DFT results

With LAK with a full core hole on r2SCAN geometries, we obtain for an O atom (neighbours Ga at 1.85 Å (which has 4 O), Ga at 1.86 Å (4 O), In at 2.20 Å (6 O)) in amorphous In-Ga-Zn oxide (In:Ga:Zn = 5:1:3) (defect-free, quenched sample 2, 1 eV broadening, energy scale calibrated to ZnO's measured peak) (remark: not checked against measurements; a learned potential made the glass) an O K-edge σ_abs at peak 1 of 2 of 1.03 Mb and an oxygen K-edge photoabsorption cross section at peak 2 of 2 of 0.34 Mb.

Calculations on Cu(111) with adsorbed CF₃C(O)₂CHCO with rev-vdW-DF2 yield a smallest bond length between O of the adsorbate and Cu of the surface of 1.99 Å, a longest O–C bond in the adsorbed species of 1.40 Å, a length of the longest C-C bond within the adsorbed species of 1.56 Å and a longest C–F bond in the adsorbed species of 1.36 Å.

With r²SCAN, we obtain for Pd_Al at the (111) SISF in Al₃Sc (Pm-3m, cubic) (displacement vector 1/3[-1-12]) a Q_Bader(Pd), site nearest the fault plane of -1.93 e, a nearest-neighbour distance of Pd at the site closest to the fault plane of 2.699 Å, a Bader charge of Pd far from the fault of -1.86 e, a Pd nearest-neighbour distance far from the fault plane of 2.8 Å and a relaxation volume at a bulk-like site far from the fault plane of -1.5 Å³.

With r2SCAN ΔSCF, we obtain for a Ga atom (neighbours O at 1.83, 1.83, 1.87 and 1.88 Å; nearest metal Ga at 2.91 Å; 2.17 Å from the defect) at an O vacancy (charge +2; the missing O was bonded to 4 Ga; nearest metals Ga at 2.1 Å, Ga at 2.2 Å, Ga at 2.3 Å, Ga at 2.4 Å and Ga at 3.3 Å) in amorphous Ga₂O₃ (remark: not checked against measurements; a learned potential made the glass; without the cell's charged background, about 0.2 eV higher per unit of positive charge) a Ga 2p core-level shift (CLS) from the mean Ga binding energy in the pristine film of 0.44 eV.

With rev-vdW-DF2, we obtain for a 3-atom Ir cluster on α-cristobalite SiO2(101) with 4.9 single silanols per nm² (lowest form found, unreacted with the surface) (remark: the same calculation in r2SCAN+rVV10 missed its lab check; may include a change of the surface itself; rests on an intact structure that is metastable against reacting with the surface) an Eb/n relative to isolated adatoms (positive = attractive) of 2.17 eV and an adatom detachment energy (one atom, final state an isolated adatom) of 3.39 eV.

Calculations on the gas-phase DEA channel YBr₂(NH₂) + e⁻ → YBr₂ + NH₂⁻ with PBE0-D3(BJ)//ωB97X-D3(BJ) (remark: not checked against measurements) yield an Eth (thermochemical, 0 K) of 3.70 eV.

With detailed balance with unit sticking on rev-vdW-DF2, we obtain for HCl adsorbed on Si-terminated TiSi(210) (axes b < c < a) (remark: this method missed its lab check on binding energies) a log10(k_des/s⁻¹) at 200 °C of 9.9, a log10(k_des/s⁻¹) at 300 °C of 10.6 and a log10(k_des/s⁻¹) at 400 °C of 11.1.

With HSE06 on r2SCAN geometries, we obtain for an In atom (neighbours O at 2.07, 2.10, 2.11, 2.19 and 2.61 Å; H at 2.21 Å; nearest metal Ga at 3.21 Å; 2.21 Å from the defect) at interstitial H (charge 0; as H on metal; nearest metals Zn at 1.7 Å, In at 2.2 Å, Ga at 2.7 Å, Ga at 3.1 Å and Ga at 3.2 Å) in amorphous InGaZnO₄ (remark: a learned potential made the glass; the structure isn't a minimum in HSE06; this method's Ga and In couplings were 30 to 70% too small in two measured radicals; the isotropic part lacks core polarization; this form is never the stable one in HSE06) a ¹¹⁵In isotropic hyperfine coupling constant of -180 MHz, a principal value of A(¹¹⁵In) with the smallest magnitude of -154 MHz, a ¹¹⁵In hyperfine coupling tensor principal component (intermediate in magnitude) of -191 MHz and an A_max(¹¹⁵In) (hyperfine principal value of largest magnitude) of -195 MHz.

Calculations on splitting of CHCHC* into CHC* + CH* on the mixed cobalt/silicon-terminated CoSi(100) surface with harmonic transition-state theory on optB88-vdW//rev-vdW-DF2 (remark: the same calculation in rev-vdW-DF2 missed its lab check on barriers) yield a log10(kf/s⁻¹) at 200 °C of -4.5, a log10(kf/s⁻¹) at 300 °C of -1.4, a log10(kf/s⁻¹) at 400 °C of 0.9 and a log10 of the reverse rate constant in s⁻¹ at 300 °C, per site at unit coverages of 3.7.

Calculations on the Ru(CO)₄⁻ + NH₃⁺ ion-pair channel of gas-phase Ru(CO)₄(NH₃) under electron impact with r2SCAN-D4//ωB97X-D3(BJ) (remark: not checked against measurements) yield an Eth (thermochemical, 0 K) of 8.78 eV.

With r²SCAN, we obtain for an O atom (neighbours Zn at 1.94 Å (which has 4 O), In at 2.09 Å (5 O), In at 2.24 Å (6 O), Zn at 2.27 Å (4 O); 1.68 Å from the defect) at an O vacancy (charge +2; the missing O was bonded to 1 In and 3 Zn; nearest metals Zn at 1.9 Å, In at 2.1 Å, Zn at 2.2 Å, Zn at 3.1 Å and Zn at 3.2 Å) in amorphous In-Zn mixed oxide with a molar In-to-Zn ratio of 1:1 (remark: such values missed their lab check; a learned potential made the glass) a ¹⁷O quadrupole coupling constant (C_Q) of 2.96 MHz and an electric field gradient asymmetry parameter of 0.32.

Calculations on ZrNiSb (Pnma, orthorhombic) (r²SCAN geometry, b < a < c setting) with HSE yield a product of bulk resistivity and electron mean free path for current along a, with constant mean free path of 16.2 ×10⁻¹⁶ Ω m², a ρλ along the b axis at constant λ of 25.1 ×10⁻¹⁶ Ω m², a product of bulk resistivity and electron mean free path for current along c, with constant mean free path of 30.4 ×10⁻¹⁶ Ω m² and a ρλ (constant λ, from direction-averaged σ) of 22.3 ×10⁻¹⁶ Ω m².